Simulation summary

LiLaTiO4 (space group P4/nmm), at 600 K | r2SCAN meta-GGA | frequency below which heat is carried in 100 nm grains (50%) 133 cm-1 | frequency below which heat is carried in 100 nm grains (90%) 414 cm-1